First-principles data

r2SCAN+rVV10 gives a Cl atom (bonded to 2 Ga of the surface) of reacted HfCl4 (split into Cl3Hf (on Ga and O) and Cl (on Ga)) on bare β-Ga2O3(010) (coverage 0.73 per nm²) (remark: the surface is metastable, as it has a lower form; other products may be lower) a d_min(Cl_ads–Ga_surf) of 2.22 Å, a distance from Cl to the farthest surface Ga atom bonded to it of 2.45 Å and a height along the surface normal, measured from the adsorbate-free slab's topmost heavy atom of 1.3 Å.